orthorhombic ZrO2 (Pca2_1) was studied in PET-OMat-S (machine-learned potential), where its K0 equals 191 GPa. As measured, ZrO2 (phase not stated) has a bulk modulus of 212 GPa.